1. Sn2ZrTiO6 [Pmm2]: DFT (PBEsol) volume per atom 13.5 Å³/atom
2. HfZr₂Ni₃Al₃ [No. 38], biaxially strained by +1.5% in the (001) plane: DFT (PBEsol) volume per atom 15.7 Å³/atom
3. CoAl₂ [No. 139]: PET-OMat-S (machine-learned potential) volume per atom 12.9 Å³/atom
4. Ni₂AuAlSb₂ [No. 160], biaxially strained by -1.2% in the (0001) plane: DFT (PBEsol) volume per atom 17.4 Å³/atom
5. RuCo3Si8 [Cmmm]: DFT (PBE) volume per atom 13.6 Å³/atom
6. TiRu3O8 [C2/m]: optB88-vdW volume per atom 10.7 Å³/atom
7. ordered InP₀.₇₅As₀.₂₅ [No. 8]: RPBE volume per atom 28.4 Å³/atom
8. CrTi5ZrN7 [I4mm]: MACE-MPA-0 (machine-learned potential) volume per atom 10.0 Å³/atom